DFT results

When CaMn2Si2 (space group I4/mmm, tetragonal) is calculated with DFT-r2SCAN, the mass density is 3.89 g cm⁻³, the decomposition energy (negative if stable) is -22 meV/atom, the cohesion energy is 4.07 eV atom⁻¹ and the electronic DOS g(E_F) is 0.33 per eV per atom. When Ga2TaTe5 (space group P21/m) is calculated with r²SCAN+rVV10, the mass density is 6.09 g cm⁻³, the decomposition energy (negative if stable) is 132 meV/atom, the cohesion energy is 3.63 eV atom⁻¹ and the electronic DOS g(E_F) is 0.27 per eV per atom.